Calculated properties

compound; symmetry; case; method; remark; result
Si55PC8; Cm, No. 8; -; PBEsol; -; electronic density of states near the Fermi level (within about 0.4 eV) 0.132 states/eV per atom
Ba2ZnCdO2S2; Cm, No. 8; -; SevenNet-0+D3(BJ) (machine-learned potential); -; bulk elastic modulus 56 GPa
Zr3GeO8; I-42m; Pt substituting for Zr (4-fold site), 1 in 12; vdW-DF-cx; doubtful: it includes the strain energy of another functional's geometry; substitution energy 10.56 eV
intermetallic Mg4Au2Sn; R-3m, No. 166; -; PBEsol; -; "electronic density of states near the Fermi level (within about 0.2 eV) 0.336 states/eV per atom; Hill-averaged shear modulus GH 16.31 GPa; aggregate Young's modulus Y (VRH) 44.90 GPa; second-order elastic constant C11 97.70 GPa; second-order elastic constant C12 59.39 GPa; second-order elastic constant C13 41.37 GPa"
samarium nickel germanide (SmNi2Ge2); I4/mmm, No. 139; (100) facet, 4.1 Å film; r²SCAN; -; "electronic density of states near the Fermi level (within about 0.2 eV) 1.073 states/eV per atom; near-EF spin polarization 48.60 %; maximum site-projected spin moment 5.384 Bohr magnetons"
intermetallic WAg; Cmme, No. 67; (100) facet, 6.3 Å film; r²SCAN; -; electronic density of states near the Fermi level (within about 0.2 eV) 0.548 states/eV per atom
L12 MnPt3; Pm-3m; Co substituting for Mn, 25% Co; PBEsol+DMFT; -; "largest long-lived d-shell local moment in the paramagnetic state 3.903 Bohr magnetons; maximum short-time (τ = 0) d-shell moment 4.018 Bohr magnetons"
cesium lanthanum bismuth selenide (Cs2LaBiSe4); P2/m, No. 10; zinc-on-bismuth substitution, 1 in 4; r²SCAN; -; "calculated maximum bandgap in the neighbourhood of the Fermi energy 2.431 eV; calculated ε(lowest unoccupied) − ε(highest occupied) 0.000 eV"
Ca3Sc3ZnS8; R-3m; Te substituting for S (6-fold site), 1 in 16; r2SCAN+SOC; doubtful: it includes the strain energy of another functional's geometry; substitution energy 2.44 eV
indium vanadate-I; -; iridium-on-vanadium substitution (site 1 of 2), 1 in 4; HSE06; -; "lattice constant a 10.55 Å; length of lattice vector b 9.121 Å; lattice parameter c 7.174 Å; average distance from the dopant site to its 4 nearest neighbors 1.843 Å; ΔV/V (per-atom volumes) 0.670 %"
gold gallium germanide (Au5Ga2Ge2); C2/m, No. 12; (100) facet, 10.7 Å film; BEEF-vdW; doubtful: it includes the strain energy of another functional's geometry; γ_surf 0.48 J/m2
lanthanum yttrium selenide (La4YSe5); I4/m, No. 87; -; r²SCAN; -; "lattice constant a 9.540 Å; lattice parameter c 6.053 Å; density 6.266 g/cc; mean nearest-neighbour (NN) spacing 2.968 Å; smallest interatomic separation 2.908 Å"
Sr4SbBr5; C2/m, No. 12; neutral bromine vacancy (site 3 of 3), 30-atom cell; PBEsol; -; "net spin magnetic moment per cell 1 Bohr magnetons; maximum site-projected spin moment 0.057 Bohr magnetons"
HgZn2SSe2; Cm, No. 8; (010) facet, 4.0 Å film; PET-MAD-S 1.6 (machine-learned potential); -; γ_surf 0.30 J/m2
MnCu3Al4; P4/mmm; (110) surface, 8.2 Å film; r²SCAN; -; electron work function 4.56 eV
intermetallic TiTa2W2Mo4; C2/m, No. 12; (100) facet, 12.8 Å film; HISS; -; calculated band gap 0.00 eV
SrPdIn; P-62m; (10-10) surface, 6.5 Å film; HSE06; doubtful; electronic density of states near the Fermi level (within about 0.2 eV) 0.335 states/eV per atom
Sc5BiTe4; Immm; (010) surface, 5.8 Å film; r²SCAN; -; electron work function 3.65 eV
barium vanadium nickel arsenide (BaVNiAs2); I-4m2, No. 119; -; r²SCAN; -; magnetic moment 0.22 μB/atom
CsTlTeSe2; C2/m, No. 12; -; r²SCAN; -; mean atomic volume 37.2 Å³ per atom
Cd5Zn3S3Se5; P3m1, No. 156; phosphorus-on-sulfur substitution (site 1 of 3), 1 in 9; HSE06; doubtful: it includes the strain energy of another functional's geometry; substitution energy 2.65 eV
Mg4N2HF; Imma, No. 74; -; r²SCAN; -; formation energy -1.31 eV/atom
mercury zinc oxide (HgZn2O3); Fdd2, No. 43; (010) facet, 10.2 Å film; r²SCAN; -; ionization potential 5.81 eV
intermetallic ZrTiPd; P4/mmm, No. 123; (101) facet, 12.2 Å film; PBEsol; -; electronic density of states near the Fermi level (within about 0.2 eV) 0.958 states/eV per atom